## α-iron
GGA-PBE results
remark: doubtful
spin polarisation in the vicinity of the Fermi level: 22.88 %

## RhCu (P-6m2, No. 187), (11-20) surface plane, 5.3 Å film
GGA-PBE results
remark: doubtful
spin polarisation in the vicinity of the Fermi level: -34.60 %
highest spin magnetic moment among all atomic sites: 0.877 μB

## CoTi (Pm-3m, No. 221), (110) surface plane, 16.6 Å film
GGA-PBEsol results
spin polarisation in the vicinity of the Fermi level: 10.31 %
highest spin magnetic moment among all atomic sites: 0.718 μB

## CoCu (P-6m2, No. 187), (11-20) surface plane, 8.6 Å film
optB86b-vdW results
remark: doubtful
spin polarisation in the vicinity of the Fermi level: -67.19 %